DFT results

Compound; Theory; Result
P2 on Ni/Si-terminated NiSi(111); rev-vdW-DF2; "smallest bond length between P of the adsorbate and Si of the surface 2.23 angstrom; smallest bond length between P of the adsorbate and Ni of the surface 2.39 angstrom; length of the P–P bond in the adsorbed state 2.27 angstrom"
atomic P adsorbed on Si-terminated hexagonal MoSi2(10-11); rev-vdW-DF2; "smallest bond length between P of the adsorbate and Si of the surface 2.32 angstrom; smallest bond length between P of the adsorbate and Mo of the surface 2.72 angstrom"